* In3Al2Sb3As2 (Cm), +2% biaxial strain in the (001) plane: DFT (PBEsol) (remark: doubtful: the gap is so narrow that the bands may be crossed or inverted) calculated band gap E_g 0.02 eV
* AuCl3 (P21/c): M08-HX calculated band gap E_g 4.99 eV